Calculated properties

formula; space group; system; method; remark; result
free-standing wurtzite (P6_3mc) ZnO(0001) slab with 6 cation layers; -; 2×2 slab, positive and negative faces covered with OH⁻ and H⁺, respectively, at 2 per 36 Å² each; PBEsol on r²SCAN+rVV10 geometries; not checked against measurements; "E_surf (mean of both faces, relative to the crystal and free H2O at 0 K) 0.46 J m-2; E_rel (refs. bulk P63mc WZ and free H₂O, 0 K) 86.9 meV per cation"
bixbyite lanthanum sesquioxide; -; carbon at the lanthanum position, Wyckoff 24d, CN = 6 (O), d_avg = 2.45 Å; DD-RSH-CAM; "a lower state may be missing; this method missed its lab check"; "most positive stable charge 1 e; lower end of the stable charge-state range -1 e"
intermediate 2 of the HF₂⁻-induced Si-Si bond cleavage of SiF₃-SiH₂F, a cluster model of silicon, in water; -; "3 further explicit waters, etchant at 1 mol/L, associative path; at this point: adduct"; ωB97M-V/SMD//B3LYP-D4; -; "bond order (Wiberg) of the Si–Si linkage to the departing fragment 0.86; central Si atomic charge (IAO) 1.68 e; intrinsic atomic orbital (IAO) charge of the departing silicon 0.77 e"
clean rutile TiO₂(110); -; ordered monolayer of the phosphonic acid C4H11O3P (R-PO(OH)2 → RPO3H* + H*, R = butyl, H* on a surface anion), 3.49 molecules/nm², 2 per cell; rev-vdW-DF2; "not checked against measurements; sensitive to the slab's thickness; protons moved, so the layer isn't quite the equation's product"; "ΔE_rxn per molecule (vs uncoated surface + gas, negative if favourable) -2.59 eV; area-normalized reaction energy with respect to the uncoated substrate and the vapor (negative values favorable) -9.0 eV/nm²"
HfO₂:Gd,Si (P21/c monoclinic), Gd on 12.5% and Si on 6.25% of cation sites, compensating vacancies on 3.12% of O sites; -; cell and ions relaxed to zero stress, single Hf₂₆Gd₄Si₂O₆₂ SQS cell; HSE06 on r²SCAN+rVV10 geometries; "not checked against measurements; 4f levels left out"; theoretical E_gap (counting any defect levels) 5.29 eV
otherwise hydrogen-saturated 2×1 silicon (001) surface; -; band of the bend of SiH bonded to three Si (2 modes per cell) at the reacting site after the step H2O(g) → OH* + H* (at the two atoms of one dimer (bare Si and bare Ge)), cell covering 2.4 square nanometres; rev-vdW-DF2; "not checked against measurements; the product may have lower forms"; integrated IR absorption intensity per cell, polarised along the surface normal 0.1 km/mol
bond-breaking step Ir(CH₂CHCH₂)₃* → Ir(CH₂CHCH₂)₂(CH₂CCH₂)* + hydrogen adatom on iridium (111) with a preadsorbed CH₃C density of 5.0 nm⁻²; -; 1.61 nm² of surface per periodic cell; optB88-vdW//rev-vdW-DF2; "the same calculation in rev-vdW-DF2 missed its lab check on clean surfaces' barriers; the barrier may be too low, as DFT didn't follow the whole path; any barrier to entering the layer is left out"; transition-state energy relative to the gas-phase reactant -0.36 eV
ZrSiO₄ (zirconium(IV) silicate); I4₁/amd; pair made of yttrium at the zirconium position and an oxygen-site vacancy, most stable configuration of each charge state; r2SCAN meta-GGA; not checked against measurements; "relaxation volume for q = +1, EF at the VBM 7.6 Å3; relaxation volume (charge state +1, electron reservoir at the CBM) 12.0 Å3; formation energy shift per percent of tensile biaxial (001) strain, q = +1, at EF = EV -110 meV/%; lowest slope of formation energy vs. tensile strain among defect orientations, uniaxial stress along [100], charge +1, Fermi level at the valence band maximum -103 meV/%; max. dE_f/dε over orientations (uniaxial stress ∥ [100], tensile ε > 0, q = +1, EF = E_VBM) -2 meV/%"
clean GaAs(001)-c(4×4)α; -; "reaction GaCl3(g) → GaCl2* + Cl* (dissociative adsorption; GaCl2 goes to the As atom and Cl to the Ga atom) at the two atoms of one dimer (bare Ga and bare As), the dimer is the middle one of its block, 1.28 nm² cell"; RPBE//r²SCAN+rVV10; not checked against measurements; "reactant adsorption energy (negative if bound) -0.33 eV; reaction energy from separated reactants to product -0.12 eV"
a-Ga-Zn-O (cation ratio Ga:Zn = 1:5); -; "O atom (bonded to 4 Zn; 2.81 Å from the defect) at an O vacancy (charge 0; the missing O was bonded to 1 Ga and 3 Zn; nearest metals Zn at 1.5 Å, Zn at 1.6 Å, Zn at 1.6 Å, Ga at 2.6 Å and Zn at 3.2 Å)"; r2SCAN meta-GGA; "such values missed their lab check; a learned potential made the glass"; "C_Q(¹⁷O) 1.28 MHz; quadrupolar asymmetry 0.82"
polar Pca2₁ Hf₀.₅Zr₀.₅O₂ with cation-site fractions of 3.12% Y and 3.12% P; -; zero stress, single Hf₁₅Zr₁₅YPO₆₄ SQS cell, homogeneous polarization switching with polar and spacer layers interchanged; r²SCAN+rVV10; "not checked against measurements; the band's highest image may be no saddle; another path to the same state is lower"; switching barrier Eb 99.8 meV per formula unit
rock salt GaN with Zn on 8.33% of the cation sites and Sn on 8.33% of the cation sites; -; stress-free, one quasi-random Ga40Zn4Sn4N48 cell; r²SCAN+rVV10; -; "effective coordination number of Ga 5.9; mean bond length around Ga 2.113 angstrom; effective coordination number of Sn 6.0; mean bond length around Sn 2.155 angstrom; effective coordination number of Zn 5.9; mean bond length around Zn 2.196 angstrom"
gaseous W(CO)5(NMe3); -; name: pentacarbonyl(trimethylamine)tungsten; B2GP-PLYP-D3(BJ)//ωB97X-D3(BJ); not checked against measurements; "vertical ionisation energy (VIE) 7.64 eV; ionization energy (adiabatic) 7.52 eV; vertical electron affinity 0.21 eV; adiabatic EA 0.63 eV; vertical photodetachment energy of the anion 1.02 eV"
α-cristobalite SiO2(101) with 4.9 single silanols per nm²; -; band of the O-H stretch of weakly hydrogen-bonded OH bonded to Si (one mode per cell) at the reacting site after the step O-SiMe3* + Sn(NMe2)4 → O-Sn(NMe2)3* + SiMe3(NMe2) (earlier: SiMe3(NMe2) binds at O-H and loses NMe2 as HNMe2), 1.6 nm² cell; rev-vdW-DF2; the product may have lower forms; average interatomic distance in the bonds that stretch 0.980 angstrom
a-Ga-Zn-O (cation ratio Ga:Zn = 2:1); -; "O atom (bonded to 3 Ga; 3.14 Å from the defect) at an O vacancy (charge 0; the missing O was bonded to 2 Ga and 2 Zn; nearest metals Ga at 1.6 Å, Ga at 1.8 Å, Zn at 2.5 Å, Zn at 2.6 Å and Zn at 2.8 Å)"; r2SCAN meta-GGA; "such values missed their lab check; a learned potential made the glass"; "C_Q(¹⁷O) 5.06 MHz; quadrupolar asymmetry 0.28"
monoclinic hafnium(IV) oxide; P2₁/c; pair made of lutetium at the hafnium position and tantalum at the hafnium position, charge -1, spin 1/2, about C1 symmetry, nucleus: Hf with 7 O at 2.06 to 2.25 Å, 3.43 Å from the atom with the most spin; DD-PBE0 on HSE06 geometries; -; Voronoi spin population of the atom 0.009 electrons
amorphous SiO2 on amorphous InGaZnO4 (model 2); -; "O atom (bonded to 2 Si at 1.60 to 1.62 Å with an angle of 131°; 2.3 Å from the defect's centre; 3.8 Å into the amorphous SiO2 from the interface) at an O vacancy with added 2 F (charge 0; 5.3 Å into the amorphous SiO2 from the interface) in a stack"; PBEsol ΔSCF on HSE06 geometries; "atoms' shifts narrowly missed their lab check; one small model of the interface; includes this model's interface dipole"; "core-level shift (CLS) of O 1s from its mean binding energy inside the pristine (defect-free) amorphous InGaZnO₄ 2.02 eV; initial-state part of ΔEB(O 1s) w.r.t. the mean EB of interior sites in amorphous InGaZnO₄ with the defect absent 0.11 eV; final-state relaxation component of the oxygen 1s photoemission shift from the average line inside the amorphous InGaZnO₄ before the defect is introduced 1.91 eV"
gaseous InF3(C2H4); -; name: (ethylene)trifluoroindium; binary-encounter-Bethe (BEB) theory on G0W0 levels//ωB97X-D3(BJ); not checked against measurements; "⟨σ_ion v⟩ for Maxwellian electrons at kT_e = 2 eV 6.9e-17 m³/s; ⟨σ_ion v⟩ for Maxwellian electrons at kT_e = 3 eV 9.3e-16 m³/s; ⟨σ_ion v⟩ for Maxwellian electrons at kT_e = 5 eV 8.8e-15 m³/s; ⟨σ_ion v⟩ for Maxwellian electrons at kT_e = 10 eV 6.1e-14 m³/s"
w-aluminium nitride; -; pair made of sulfur at the nitrogen position and zinc at the aluminum position, charge 0, atom: S with 3 Al at 2.18 to 2.23 Å and 1 Zn at 2.25 Å, part of the defect; r²SCAN ΔSCF; such values missed their lab check, which had only other elements; "ΔEB(S 2p) relative to S_N (q = +1) -0.85 eV; S 2p BE shift due to initial-state effects, relative to the S-on-N defect at q = +1 -0.79 eV; final-state screening term in ΔEB(S 2p) relative to S_N(q = +1) -0.06 eV"
a-Ga-Zn-O (cation ratio Ga:Zn = 1:1); -; "O atom (bonded to 2 Ga and 1 Zn; 3.37 Å from the defect) at an O vacancy (charge +2; the missing O was bonded to 4 Zn; nearest metals Zn at 1.8 Å, Zn at 2.1 Å, Zn at 2.4 Å, Zn at 2.5 Å and Ga at 3.0 Å)"; LAK on r²SCAN geometries; "such values missed their lab check; a learned potential made the glass"; C_Q(¹⁷O) -4.45 MHz
PtO(cod)* → PtO* + cod* on the Pt(111) surface; -; cod: 1,5-cyclooctadiene; harmonic transition-state theory on optB88-vdW//rev-vdW-DF2; "the same calculation in rev-vdW-DF2 missed its lab check on barriers; a much lower path may exist; DFT didn't follow the whole path"; "log10 k_fwd (s⁻¹) at 200 °C -5.4; log10 k_fwd (s⁻¹) at 300 °C -2.3; log10 k_fwd (s⁻¹) at 400 °C 0.0; log10 of the reverse reaction rate per site in s⁻¹ at unit coverages and 300 °C 2.9"
the reaction CN* → C* + N* on Al/Cu-terminated θ-CuAl2(101); -; -; RPBE//rev-vdW-DF2; "the saddle has no imaginary mode on a rigid slab; the surface itself rearranges"; reaction barrier measured from the adsorbed reactant 1.95 eV
bare Ag(111); -; ordered monolayer of the phosphonic acid C6H7O3P (R-PO(OH)2 → RPO3H* + ½ H2, R = phenyl), 4.63 molecules per nm², 2 per cell; optB88-vdW on rev-vdW-DF2 geometries; "not checked against measurements; noisy by about 0.05 eV"; work function of the bare surface 4.79 eV
O vacancy decorated with 2 H atoms in the interfacial region of SiO₂ on the polar faces of Al₀.₂₅Ga₀.₇₅N; -; interface 1, a-SiO₂ on the metal face of Al₀.₂₅Ga₀.₇₅N(0001), 1.0 Å into the SiO₂; r2SCAN meta-GGA; "one site in one model; includes a wider rearrangement of the stack; the passivant doesn't stay bonded at the defect; not checked against measurements"; binding energy vs. 2 free H atoms (bound if > 0), Fermi energy at the valence-band maximum of Al₀.₂₅Ga₀.₇₅N 7.05 eV
gaseous SiH2(thf); -; name: dihydrido(tetrahydrofuran)silicon; binary-encounter-Bethe (BEB) theory on G0W0 levels//ωB97X-D3(BJ); not checked against measurements; "⟨σ_ion v⟩ for Maxwellian electrons at kT_e = 2 eV 1.2e-15 m³/s; ⟨σ_ion v⟩ for Maxwellian electrons at kT_e = 3 eV 6.5e-15 m³/s; ⟨σ_ion v⟩ for Maxwellian electrons at kT_e = 5 eV 3.2e-14 m³/s; ⟨σ_ion v⟩ for Maxwellian electrons at kT_e = 10 eV 1.4e-13 m³/s"
NaCl-type ZnO with La on 8.33% of cation sites, compensated by 4.17% cation-site vacancies; -; cell and ions relaxed to zero stress, single Zn₄₂La₄O₄₈ SQS cell; DFT (PBEsol); the same calculation in HSE06 missed its lab check; theoretical E_gap (counting any defect levels) 1.28 eV
B-diniobium pentoxide; -; selenium at the oxygen position, 8f site, 2-fold Nb coordination, ⟨d⟩ = 1.94 Å; G0W0@r²SCAN + r²SCAN relaxation energies; "the host's gap is unsure; not converged with the cell's size; not checked against measurements"; transition level ε(+2/0) measured from the VBM 2.67 eV
beryllium and germanium co-doped AlN, rocksalt phase, at 12.5% and 12.5% of the cation sites, respectively; -; cell and ions relaxed to zero stress, single Al₃₆Be₆Ge₆N₄₈ SQS cell; r²SCAN+rVV10; the same calculation in HSE06 missed its lab check; theoretical E_gap (counting any defect levels) 3.28 eV
MgZnO₂ (Pmc21) with Mo replacing 12.5% of the Mg atoms, i.e. 2.6×10²¹ Mo atoms per cm³; -; ordered alloy, periodic array of neutral dopants, at the undoped r2SCAN lattice, site symmetry 1, no spin-orbit coupling; r2SCAN meta-GGA; "not checked against measurements; the host is distorted throughout the cell; another form is close in energy, and other methods may prefer it"; "first moment of the majority-spin Mo d-derived conduction-band level, measured from the VBM 4.33 eV; Ed,min − EV for the majority-spin Mo d level in the conduction band 3.60 eV; top of the molybdenum d level, majority spin, in the conduction band, above the valence band edge 5.87 eV; fractional occupation of the majority-spin Mo d level in the CB 0.0 %; Mo weight of the majority-spin Mo d level in the conduction band 56 %"
the gas-phase ion-pair formation e⁻ + HfF4(C2H4) → HfF3(C2H4)⁺ + F⁻ + e⁻; -; -; CCSD(T)//ωB97X-D3(BJ); not checked against measurements; thermodynamic energy threshold E_thr at 0 K 9.93 eV
wet-chemical oxidation of the Si-H bond in a Si(SiH₃)₃-H cluster representing silicon by aqueous HO₂⁻; -; one-step oxidation, [etchant] = 1 M, 6 extra explicit H2O; PBE0-D3(BJ)/SMD//B3LYP-D4; "this method missed its lab check; the change with temperature is unreliable"; log10 of the pseudo-first-order Eyring rate constant per bond in s⁻¹ at 80 °C and 1 mol/L etchant -1.7
single-layer H-MoTe₂ atop polar single-layer CuGaP₂Se₆; -; √3×√3 on 1×1 cells, rotated by 30°, the polar layer strained to fit, the polar layer's dipole towards H-MoTe2, which lies on its side with the Cu; HSE06-D3(BJ) on r²SCAN+rVV10 geometries; "not checked against measurements; the polarity is only the starting one, as the polar layer doesn't keep both"; V(top vacuum) − V(bottom vacuum) -0.045 V